DFT results

A neutral N vacancy (site 3 of 6) in InGaN2 (P3m1) (36-atom cell, from the pure elements) was studied in LDA (remark: doubtful: it includes the strain energy of another functional's geometry), where its energy of formation equals 3.69 eV.
Within PBE, a (11-20)-oriented surface of rhombohedral C2HfSi (R3m) (11.5 Å film) is found to have a conduction band minimum below the vacuum level of 3.05 eV.
Within LDA, rhombohedral Co3IrSi4 (R3) is found to have a calculated gap between the highest occupied and lowest unoccupied levels of 0.000 eV.
Within PBE, the neutral point defect V(S) (next to 2 Mo and 1 W) in a sheet of MoS6W2 (27-atom cell) is found to have a conduction band minimum below the vacuum level of 4.63 eV.